hexagonal diamond (carbon), (10-10) plane strained biaxially by -4.5%; PET-OMat-S (machine-learned potential); E_strained − E_unstrained 97.25 meV per atom; mean in-plane stress (negative in compression) -65.79 GPa